GW (G0W0@PBE) predicts that InBN$_2$ (P3m1) (cell parameters taken from GaBN$_2$) has a theoretical band-gap energy of 2.66 eV.
HSEsol gives LiBiTiSnO$_6$ (R3) (+2.25% [11$\bar{2}$0] uniaxial strain) a theoretical band-gap energy of 3.53 eV.